First-principles data

Sc4HfTiIn6 (I4/mmm), (001) plane strained biaxially by +1.5%
functional: HSE06
density of electronic states g(E) within roughly 0.4 eV on either side of the Fermi level: 0.414 states/eV per atom
spin polarisation in the vicinity of the Fermi level: 41.86 %
maximum atom-resolved spin moment: 1.336 μB